Computed values

interstitial O near the interface of amorphous HfO2 on amorphous In2O3, 3.4 Å into the amorphous HfO2 from interface 2, bonded to 3 Hf + 1 O at charge 0, bonded to 3 Hf at charge -2; TASK (remark: one site in one model; its depth differs with its charge; the same calculation in HSE06 missed its lab check); transition level above valence band of amorphous In2O3 (0/-2): 1.52 eV